Computed values

PBEsol run on Fe3N [#182], neutral nitrogen-site vacancy (V_N), supercell of 24 atoms finished: avg. 1NN radial relaxation around the defect (+ outward, − inward) = -0.051 Å, greatest distance moved by any host atom = 0.052 Å
PBEsol run on Au, (111) slab, thickness ~7 Å, Pd replacing the outermost Au atoms finished: calculated electronic band gap = 0.00 eV
r2SCAN run on BaH2 [#62], yttrium at the barium position (Y_Ba), 1-in-8 replacement finished: maximum local spin moment = 0.042 μ_B
r2SCAN+D3(BJ) run on ordered Al0.75In0.25N [#221] finished: formation energy referenced to the Fm-3m phases of AlN and InN = 295.0 meV per atom